{"formula": "Ba2Mn2O8Sr", "sg": "R-3m", "xc": "hybrid DFT (HSE06)", "highest zone-centre vibration of the computed cell [cm⁻¹]": 894.9, "largest spin moment on one atom [μB]": 1.621}
{"formula": "GaNbO4", "sg": "F-43m", "xc": "DFT (r2SCAN)", "remark": "doubtful", "hole mass (harmonic mean over directions) [m_e]": 3.838}
{"formula": "AlAsSiSe", "sg": "P3m1", "xc": "rVV10", "highest zone-centre vibration of the computed cell [cm⁻¹]": 476.2}
{"formula": "Lu2O7Sn2", "sg": "C2/m", "xc": "hybrid DFT (HSE06)", "volume [Å³ per atom]": 15.5}
{"formula": "HgLi2Se2", "sg": "I4/mmm", "xc": "DFT (PBEsol)", "hole mass (harmonic mean over directions) [m_e]": 0.575}
{"formula": "arsenopyrite-type IrN2", "case": "-1.2% biaxial strain in the (010) plane", "xc": "DFT (r2SCAN)", "energy relative to the unstrained cell [meV/atom]": 7.949, "mean in-plane stress, positive in tension [GPa]": -11.90}
{"formula": "Co4FeGe3", "sg": "P4/mmm", "xc": "DFT (PBEsol)", "remark": "doubtful", "density [g/cm³]": 9.045}
{"formula": "TaNbPt3", "sg": "Cmcm", "xc": "DFT (LDA)", "remark": "doubtful", "density of states within about 0.2 eV of the Fermi level [states/eV per atom]": 0.615}